{"compound": "Tl2VCl3F3", "space_group": "Fmm2", "method": "r²SCAN", "remark": "doubtful: the cell and its end members may not have kept one structure", "mixing enthalpy with respect to Fm-3m Tl2VF6 and Fm-3m Tl2VCl6 [meV atom⁻¹]": -33.11}
{"compound": "TaMo3S7Se", "space_group": "P3m1, no. 156", "system": "point defect Se_S^0 (site 3 of 7), 48-atom supercell", "method": "HSE12s", "density of electronic states g(E) within roughly 0.4 eV on either side of the Fermi level [states/eV per atom]": 0.158}
{"compound": "TiNbSi4", "space_group": "C2/m", "system": "(001) surface, 7.2 Å film", "method": "r²SCAN", "work function φ [eV]": 4.4}
{"compound": "Cs2KI3", "space_group": "P-3m1", "system": "(11-20) surface, 10.5 Å film", "method": "r²SCAN", "E_surf [J m-2]": 0.2}
{"compound": "LuLaO2", "space_group": "R-3m, no. 166", "system": "(11-20) facet, 5.1 Å thick layer", "method": "PBEsol", "density of electronic states g(E) within roughly 0.2 eV on either side of the Fermi level [states/eV per atom]": 0.640}
{"compound": "Eu2CN2Cl2", "space_group": "C2/m", "system": "(100) surface, 14.2 Å film", "method": "PBEsol", "net spin moment [μ_B/atom]": 2.0}
{"compound": "Mg6SnO8", "space_group": "Fm-3m", "system": "Au substituting for Mg, 1 in 24", "method": "r²SCAN", "remark": "doubtful", "calculated widest band gap in the vicinity of the Fermi level [eV]": 1.862}
{"compound": "In2GaPSb2", "space_group": "I-4m2, no. 119", "system": "(100) facet, 6.6 Å thick layer", "method": "HISS", "calculated minimum direct band gap [eV]": 1.155}